Pd(111) with subsurface interstitial Si, 1.7 Si atoms/nm², most stable site 2.15 to 4.3 Å deep by rev-vdW-DF2 (remark: metastable, as a structure with a displaced host atom lies lower) → largest displacement of a host atom 0.43 Å, strain energy of the host lattice 1.88 eV